Simulation summary

* Ag3Zn6Ga2BO12 [I222], +2.25% biaxial strain in the (010) plane, other dimensions held: GGA-PBEsol total energy per atom referenced to zero strain 10.81 meV/atom, direction-averaged in-plane stress σ_ip (positive for tension) 6.553 GPa
* Co3Si [P63/mmc], +3% uniaxial strain along [0001]: HSE density of states N(E) averaged over approximately E_F ± 0.2 eV 0.496 states/eV per atom, total energy per atom referenced to zero strain 12.47 meV/atom, uniaxial tensile stress (negative in compression) 13.29 GPa